DFT results

Within DFT-r2SCAN, an O atom (bonded to 4 Zn; 3.48 Å from the defect) at interstitial H (charge +1; as a hydroxyl; nearest metals Ga at 2.5 Å, Zn at 2.6 Å, Zn at 2.6 Å, Ga at 2.7 Å and In at 2.7 Å) in amorphous mixed oxide of indium, gallium and zinc in the atomic proportions 1:1:2 (remark: not checked against measurements; a learned potential made the glass; without the cell's charged background, about 0.2 eV higher per unit of positive charge; with the core hole its sign may differ) is found to have an initial-state O 1s binding-energy shift (relative to its element's mean in the defect-free film) of -0.12 eV and an initial-state O 1s binding-energy shift (relative to the same atom without the defect) of 0.06 eV.
The reaction Zn* + 2 F* + Hacnac(g) → Zn vacancy + ZnF(acnac)(g) + HF(g) (acnac = 4-iminopent-2-en-2-olate) at a top Zn atom (originally bonded to 4 F and 1 O) on fluorinated hexagonal wurtzite (P6_3mc) ZnO(101̄0) with 11.9 F/nm² (1.34 nm² cell) was studied in HSE06-D3(BJ)//r2SCAN+rVV10 (remark: r2SCAN+rVV10 missed its lab check on which materials etch; the surface is metastable, as it has a lower form), where its overall reaction energy per atom removed equals 1.98 eV.